Calculated properties

| compound | symmetry | system | theory | remark | work function φ [eV] |
|---|---|---|---|---|---|
| ordered MoS1.5Te0.5 | Pmc21 | freestanding sheet, 3 layers | r2SCAN+rVV10 | doubtful | 6.09 |
| V2ZnN(10-10) surface | P63/mmc | 7.4 Å film | DFT-HSE06 | - | 4.12 |
| SrIr4Ga2Ge4(001) surface | I-42m | 8.9 Å film | r2SCAN+SOC | - | 4.74 |
| Sr6Pt2Au(11-20) surface | P-31m | 7.4 Å film | HISS | - | 2.56 |
| Sc2Ni6Si | - | film with its surfaces parallel to the (100) planes, about 8 Å thick (on the ordered crystal's own axes) | DFT-PBEsol | - | 4.09 |
| LaCo2(11-20) surface | P6/mmm | 3.9 Å film | HISS | doubtful | 3.20 |
| V3Al | P4/mmm | (110) surface, 6.5 Å film | DFT-HSE06 | - | 4.64 |
| NiHfAs2 | - | film with its surfaces parallel to the (100) planes, about 10 Å thick (on the ordered crystal's own axes), with P for the outermost As | HSEsol | - | 4.66 |
| CaAgGe2(010) surface | P21/m | 8.5 Å film | r2SCAN+SOC | - | 4.04 |
| Mg3Y3Pd2Au(10-10) surface | P-62m | 6.4 Å film | r2SCAN+SOC | - | 3.09 |
| RhCo(10-10) surface | P-3m1 | 9.0 Å film | DFT-HSE06 | doubtful: the cells may be in different spin or electronic states, so their differences needn't come from the stated change | 4.49 |
| Sr2Ag2In | P4/mbm | (101) surface, 9.4 Å film | HISS | - | 2.71 |